crystal & symmetry & case & functional & remark & result \\
\hline
Ti-Co compound Ti$_{4}$Co$_{3}$ & R-3 & Hf-for-Ti substitution (next to 7 Co and 7 Ti), 1 in 16 & GGA-PBEsol & - & density of states within about 0.4 eV of the Fermi level 1.176 states/eV per atom; spin polarisation near the Fermi level 5.87 %; net spin moment of the cell 4.61 μB; largest spin moment on one atom 0.471 μB \\
Cs1 Si1 Te3 & Cc & Bi-for-Te substitution (site 2 of 6), 1 in 24 & HSE & - & substitution energy 0.78 eV \\
Ba2SnBi2 & Immm & (001) surface, 10.2 Å film & HISS & - & density of states within about 0.2 eV of the Fermi level 0.405 states/eV per atom \\
scandium zirconium nitride ScZrN$_{2}$ & P4/mmm & (110)-oriented surface, 6.8 Å film & r²SCAN+SOC & - & work function 2.05 eV \\
Ag-Cu-Ni-Sn compound AgCuNiSn & R-3m & - & PET-OMat-S (machine-learned potential) & - & bulk modulus 114 GPa \\
Ge1 I4 Pb1 & C2/m & - & r²SCAN & - & calculated widest gap near the Fermi level 2.373 eV; calculated gap between filled and empty levels 2.373 eV \\
molybdenum bismuth oxide MoBiO$_{4}$ & Pnc2 & (010)-oriented surface, 5.4 Å film & optB86b-vdW & doubtful: it includes the strain energy of another functional's geometry & surface energy 0.59 J/m² \\
Ti-Co-Cu compound Ti$_{2}$CoCu & P4mm & neutral missing Co atom (site 1 of 3), 48-atom cell, from the pure elements & GAM & doubtful: it includes the strain energy of another functional's geometry & formation energy 2.48 eV \\